DFT results

crystal  case  method  remark  log10 uptake-rate ratio, W(110) over SiO2, at 250 °C (lower bound)  upper limit of log10(R_W(110)/R_SiO2) for uptake at 250 °C
bare W(110) versus amorphous SiO2 with 4.1 OH per nm²  initial uptake of (cyclopentadienyl)tris(dimethylamido)hafnium after the inhibitor C6H6 (100 Pa; a layer with a one-molecule gap in each cell wherever it stays), precursor at 10 Pa  transition-state theory on r2SCAN+rVV10 (no better than guessing on published processes)  this method missed its lab check on sticking probabilities; first steps on ideal surfaces, not a film's selectivity; one patch of a glass that a learned potential made; the limits are for a further step that takes 1 s or no time; the slab has a lower form; this approach missed its lab check on selectivity; uptake on W(110) is rough  -2.8  0.0